* yttrium rhodium germanide Y₂RhGe₆ (space group Cmce): r²SCAN ρ_calc 6.71 g/cm^3, signed distance to the hull of all other phases (positive above) -19 meV/atom, cohesion energy 4.75 eV per atom, electronic density of states at the Fermi level N(E_F) 0.29 per eV per atom
* BaTa₂O₆ (barium metatantalate) (space group Pbam), interstitial H (Hᵢ): r2SCAN, against HSE06's band edges donor ionization energy ΔE_D from the conduction band edge 0.62 eV, acceptor level position above E_v 3.81 eV, trap depth of the deepest defect level, relative to the nearest band edge 0.62 eV, defect formation energy of the +1 hydrogen interstitial at the valence band edge with respect to gaseous H₂ -2.05 eV
* Mg3Te2I2 (space group R-3m): G0W0 with spin-orbit coupling theoretical energy band gap 2.4 eV
* AlZr6N8 (space group Fm-3m): r²SCAN magnetic moment 0.0 μB/atom
* CoTl₂TeO₇ (space group Imma): r2SCAN+U (remark: the crystal is unstable) ΔE for O₂ release 1.41 eV per molecule
* Fe5Pt4 (space group C2/m): r²SCAN ΔE_f -0.2 eV per atom
* KAgY2F8 (space group P21/m): r²SCAN magnetic moment 0.0 μB/atom
* chromium zirconium nitride Cr₄ZrN₅ (space group I4/m): r²SCAN volume 10 Å³/atom